| crystal | symmetry | system | method | electron affinity (EA) [eV] |
|---|---|---|---|---|
| Al1 As2 Ga5 P4 | Cm, monoclinic | (010) facet, 5.8 Å thick layer | DFT (r2SCAN) | 5.0 |